Compound  Space group  Case  Theory  Chroma C*  Share of sunlight that a flat surface absorbs [%]  Transmittance of daylight through a film 10 nm thick [%]  Width of the hyperbolic range of photon energy [eV]  Contrast of the reflectance between polarisations at 633 nm [points]
CaSnSb2  P4/mmm  wavelength: 633, thickness: 10  DFT-PBEsol  7  30  36  0.00  17